1. K2Ge(IO3)6 (R-3, no. 148), As-on-Ge substitution: r2SCAN with HSE06 band edges transition level ε(+/-) measured from the VBM 2.98 eV, transition level ε(+/-) measured down from the CBM 1.55 eV
2. Ce5Tl3 (I4/mcm, no. 140), (101)-oriented surface, Ce-terminated, with Tl beneath: r²SCAN outward relaxation of surface Ce atoms relative to the slab center -0.34 angstrom